Simulation summary

Task: estimate the r2SCAN+rVV10 result for the reaction O-H* + (O)2Zr(NMe2)2* → (O)3Zr(NMe2)* + HNMe2 (later ligand exchange; following O-H* + Zr(NMe2)4 → O-Zr(NMe2)3* + HNMe2 and then O-H* + O-Zr(NMe2)3* → (O)2Zr(NMe2)2* + HNMe2; the grafted Zr is bonded to two O of the surface) on a-SiO₂ surface, OH coverage 4.1 nm⁻² (1.45 nm² supercell) (remark: this method missed its lab check on barriers; may be largely strain; no saddle was found; one patch of a glass that a learned potential made).
Answer: activation barrier from the start of the path 0.00 eV and overall energy barrier including desorption (largest rise from any state to a later one) 1.05 eV